Within DFT-r2SCAN, an O atom (bonded to 1 In, 1 Ga and 1 Zn; 3.73 Å from the defect) at an O vacancy (charge +2; the missing O was bonded to 1 Ga and 2 Zn; nearest metals Zn at 2.0 Å, Zn at 2.0 Å, Ga at 2.6 Å, Ga at 2.9 Å and In at 3.7 Å) in amorphous-phase InGaZnO4 (remark: not checked against measurements; a learned potential made the glass; includes a lasting rearrangement of the glass; without the cell's charged background, about 0.2 eV higher per unit of positive charge; with the core hole its sign may differ) is found to have an initial-state O 1s binding-energy shift (relative to its element's mean in the defect-free film) of 0.27 eV and an initial-state O 1s binding-energy shift (relative to the same atom without the defect) of -0.12 eV.